## an N vacancy with added 2 H near the interface of Si2N2O on Si(001), 0.2 Å into the Si from interface 1
DFT-r2SCAN results
remark: one site in one model; the defect moves or rebonds away from this site; the passivant doesn't stay bonded at the defect; not checked against measurements
total energy gain from adding 2 free H atoms, charge state +1 throughout: 5.16 eV
binding energy relative to 2 free H atoms (positive if bound), Fermi level at the VBM of Si: 5.16 eV

## complex of one oxygen vacancy and 2 hydrogen atoms near the interface of Al2O3 on Ge(001), 0.4 Å deep in a-Al2O3 from interface 1 (top (001) surface of Ge)
DFT-HSE06 results
remark: one site in one model; includes a wider rearrangement of the stack; the carrier is trapped on other atoms nearby; its rebonding leaves an atom further out short of a bond; not checked against measurements
total energy gain from adding 2 free H atoms, charge state -1 throughout: 4.73 eV
total energy gain from adding 2 free H atoms, charge state -2 throughout: 4.48 eV